DFT results

DFT-HSE06 gives the N_Se–Re_W center in 2H-WSe₂ (space group P6₃/mmc, hexagonal) (2H polytype, at the measured lattice, charge 0, Cs symmetry) a ⟨d(N–W)⟩ over 2 W neighbors of the defect N of 2.002 Å.